r²SCAN predicts that ScRh₆P₄ (scandium rhodium phosphide) (P6̄m2) has a bulk modulus B of 226 GPa. r²SCAN gives NaPd₂H₂ (sodium palladium hydride) (R3̄m) a magnetization M of 0.0 μB per atom. r²SCAN predicts that RuNbO₄ (ruthenium niobium oxide) (Pc) has a ΔEf of -2.1 eV atom⁻¹. HSE06 gives CdZrF₆ (cadmium zirconium fluoride) (Fm3̄m) a computed electronic band gap of 8.2 eV. r2SCAN+rVV10 gives CsAg₂TaS₄ (cesium silver tantalum sulfide) (I4̄2m) a ΔEf of -0.8 eV atom⁻¹. r2SCAN+U gives LiNiMnO₄ (lithium nickel manganese oxide) (Imma) a maximum magnetic moment on an individual atom of 1.64 μ_B, a net magnetization of 0.00 T and a lowest energy among non-FM spin configurations, referenced to FM of -38 meV per magnetic atom. r2SCAN+U predicts that MgMnF₃ (magnesium manganese fluoride) (Pm3̄m) has a magnetization M of 0.0 μB per atom. GGA-PBE predicts that B2 Ca1 O6 Si1 (P1) has an average volume per atom of 10 Å³/atom. r²SCAN predicts that Hg₂PtI₆ (mercury platinum iodide) (P1̄) (gap: HSE06, wavelength: 589, thickness: 500) has a computed Kane parameter Ep for the transition across the lowest direct bandgap of 0.27 eV. r²SCAN predicts that Na6Ni3O10 (C2/m) has a ρ of 3.82 g/cm³, an E_hull (compound itself excluded from the hull) of 95 meV per atom, a cohesive energy per atom of 3.78 eV atom⁻¹ and a Fermi-level density of states of 0.21 per eV per atom. r2SCAN+U+rVV10 predicts that Na3Mn2AuO6 (C2/m) has a maximum magnetic moment on an individual atom of 3.28 μ_B, a net magnetization of 0.00 T and a lowest energy among non-FM spin configurations, referenced to FM of -28 meV per magnetic atom. PBEsol+DMFT at 600 K, paramagnetic predicts that I1 O1 Ti1 (Pmmn) (double counting: following, kelvin: 600) has a band gap of the paramagnetic state from DMFT of 0.4 eV, a largest long-lived local moment along one axis in paramagnetic DMFT of 1.0 μ_B and a maximum instantaneous local moment along a single axis (DMFT) of 1.37 μ_B. r2SCAN+D4 predicts that SbBrF2 (P21/c) has a computed minimum vertical gap between the valence and conduction bands of 3.86 eV. r²SCAN gives Mg1 O4 Te1 (P2₁/c) a ΔEf of -1.8 eV atom⁻¹. HSE06 gives ordered Ga₀.₂Al₀.₈As (Cc) a computed minimum vertical gap between the valence and conduction bands of 2.23 eV. r²SCAN predicts that intermetallic Re₄CoOs₂Ir (Amm2) has a magnetization M of 0.0 μB per atom.